First-principles data

[ωB97X-D3(BJ)] gaseous Sn(dmae)2⁻, doublet, rearranged, anion of: bis(2-dimethylaminoethoxo)tin (remark: the ion is at best metastable): shortest Sn-O distance = 2.074 Å, shortest Sn-N distance = 4.956 Å